Simulation summary

Ag1 Ga1 O5 S1 (space group C2/c, No. 15) / PBEsol / bulk modulus B_0: 88 GPa
Nb1 Ta1 V4 (space group F-43m, No. 216) / MACE-MPA-0 (machine-learned potential) / bulk modulus B_0: 205 GPa
Au1 Cu1 Ga2 O4 (space group P-6m2, No. 187) / PBEsol / bulk modulus B_0: 172 GPa
Hg1 Se2 Te2 Zn3 (space group R3m, No. 160) / MACE-MPA-0 (machine-learned potential) / bulk modulus B_0: 44 GPa
Ag1 In1 Mg2 Se4 (space group I-42m, No. 121) / HSE06 / bulk modulus B_0: 48 GPa
Mo2 Pt1 W1 (space group Ama2, No. 40) / PBEsol / bulk modulus B_0: 301 GPa
Cd3 Hg1 Se1 Te3 (space group R3m, No. 160) / Stillinger-Weber (force field) / bulk modulus B_0: 45 GPa
NaLiCu2S2 (space group Imm2) / PBEsol / bulk modulus B_0: 54 GPa
K2 Na4 Rb2 S1 Se3 (space group I4mm, No. 107) / PBEsol / bulk modulus B_0: 22 GPa
Hf1 S2 Se6 Ti1 Zr2 (space group P1, No. 1) / PET-OMat-S+D3(BJ) (machine-learned potential) / bulk modulus B_0: 40 GPa
H6 Li2 Pd1 (space group Fm-3m, No. 225) / LDA / bulk modulus B_0: 37 GPa
Cd3 In4 Mg4 Zn1 (space group P-43m, No. 215) / PBEsol / bulk modulus B_0: 45 GPa
Cl2 O2 Pb2 Sr1 (space group C2/m, No. 12) / rVV10 / bulk modulus B_0: 29 GPa
Ag1 Cl6 Sn1 Tl1 (space group P312, No. 149) / PBEsol / bulk modulus B_0: 18 GPa
Ba1 Ge1 Ir1 O6 (space group P312, No. 149) / PBEsol (remark: not the ground state; doubtful) / bulk modulus B_0: 100 GPa
Br6 Cs1 Hg1 Y1 (space group P312, No. 149) / PET-OMAD-S+D3(BJ) (machine-learned potential) (remark: doubtful: it relaxed to a cell whose proportions differ from the given one's by over 8%) / bulk modulus B_0: 15 GPa